Computed values

| formula | space group | functional | remark | energy relative to the composition-weighted average of Pd3In and Pd3Mg in their I4/mmm forms [meV per atom] |
|---|---|---|---|---|
| orthorhombic Pd6MgIn | Cmmm | HSE06 | doubtful: it includes the strain energy of another functional's geometry | 3.625 |